| crystal | space group | case | functional | remark | result |
|---|---|---|---|---|---|
| monoclinic Al8Mo3 | C2/m, no. 12 | Al_Mo–V_Mo defect complex, lattice parameter β = 101 deg | RPBE | the same calculation in r2SCAN missed its lab check on diffusion in compounds; a lower path may exist; uses lower magnetic states in which it wasn't relaxed; the path runs obliquely to this direction | migration energy E_m (∥ c) 5.14 eV; Q∥c (formation plus migration), stoichiometric crystal at 300 °C 8.32 eV; migration energy along c, referenced to the lowest-energy metastable state on the migration path 4.56 eV |
| cubic niobium carbide (NbC) | Fm-3m, no. 225 | vacancy-mediated Cu diffusion, substitutional on the C site, paired with V_C | HSE06 on r2SCAN geometries | not checked against measurements; a hybrid on so coarse a k-mesh is unreliable in a metal; activation energies built on it missed their lab check | migration barrier in all three dimensions 2.67 eV |